PET-OMat-S (machine-learned potential) gives Mn3Co6Ga2Sb (space group P-3m1) a V/N of 12 Å³/atom. optB88-vdW gives CdZn2Se3 (space group P3m1, #156) a calculated E_g^dir of 0.794 eV. r²SCAN gives ordered Hf0.25Ti0.75O2 (space group Immm, #71) (-0.75% uniaxial strain along [010]) (remark: doubtful) an electron effective mass m* of 1.11 m_0. PET-OMAD-S (machine-learned potential) predicts that Ti2NF2Cl (space group Pmmm) (-1% uniaxial strain along [010]) has a V/N of 13 Å³/atom. GGA-PBEsol predicts that B2 ScPt (space group Pm-3m, #221) has a lattice parameter a of 3.258 Å, a density of 11.52 g/cc and an average nearest-neighbor distance ⟨d_NN⟩ of 2.822 Å. When it is measured, a = 3.27 Å (CsCl type). PW91 predicts that RuRhCo2 (space group P3m1) (+1.5% biaxial strain in the (0001) plane) has a net magnetization of 0.8 μ_B/atom. GGA-PBE predicts that a sheet of AgInI2 (-1.6% uniaxial strain along a shortest lattice vector) (remark: doubtful: the k-points may have missed a band edge, or a crossing of bands) has an electron effective mass m* of 0.61 m_0. WC gives Nb2MnFe (space group P4/mmm) a net magnetization of 0.2 μ_B/atom.